Compound  Theory  Remark  E_m of the substitutional Mn–Rh vacancy pair [eV]
Mn diffusion in bulk Rh  RPBE  the same calculation in r2SCAN missed its lab check  1.67